La2Ni3PtGa4 (space group P-4m2)
functional: DFT (r2SCAN)
mean Bader basin volume (La): 21.1 Å³
mean Bader basin volume (Ni): 16.2 Å³
mean Bader basin volume (Pt): 23.2 Å³
mean Bader basin volume (Ga): 16.1 Å³

LiAlSi2O6 (space group C2/c)
functional: DFT (r2SCAN)
quadrupole coupling size (Al): 2.69 MHz
highest NQR line (Al): 0.717 MHz
field gradient Vzz (Si): -2.77 ×10²¹ V/m²
field gradient's asymmetry (Si): 0.29

FeCrF6 (space group R-3)
functional: r2SCAN+U
net magnetic moment: 0.25 μB/atom

Nb2WO6 (space group P42/mnm)
functional: hybrid DFT (HSE06)
sizes of the largest moments within atomic spheres (W): 1.19 μB
sizes of the largest moments within atomic spheres (Nb): 0.27 μB

PdAgAu (space group C2)
functional: DFT (r2SCAN)
mean Bader basin volume (Pd): 16.0 Å³
mean Bader basin volume (Ag): 15.2 Å³
mean Bader basin volume (Au): 18.1 Å³

VFe11Si4 (space group R-3m)
functional: DFT (r2SCAN)
mean Bader basin volume (V): 8.9 Å³
mean Bader basin volume (Fe): 10.8 Å³
mean Bader basin volume (Si): 12.5 Å³

NiPt4Zn3 (space group I4/mmm)
functional: DFT (r2SCAN)
net magnetic moment: 0.00 μB/atom

C12H9Cl2CuN3S (space group Cc)
functional: r2SCAN+rVV10
field gradient Vzz (Cu): -8.34 ×10²¹ V/m²
field gradient's asymmetry (Cu): 0.86
quadrupole coupling size (Cu): 44.4 MHz
highest NQR line (Cu): 24.8 MHz
field gradient Vzz (S): -28.4 ×10²¹ V/m²
field gradient's asymmetry (S): 0.84

Ta2GaSb3 (space group P-4m2)
functional: DFT (r2SCAN)
shear modulus: 83.4 GPa
Young's modulus: 205 GPa
Poisson ratio: 0.23
density: 10.8 g/cm³
hydrostatic bulk modulus: 127 GPa
universal anisotropy index: 0.27

LaScPd3 (space group P21/c)
functional: DFT (r2SCAN)
volume: 20.0 Å³/atom

Ca2Ir2Zn3Ga (space group Cm)
functional: DFT (r2SCAN)
reflectance (450 nm): 58 %
reflectance (550 nm): 62 %
reflectance (633 nm): 61 %
reflectance (650 nm): 61 %

La2Rh4SnP3 (space group P-4m2)
functional: DFT (r2SCAN)
volume: 18.0 Å³/atom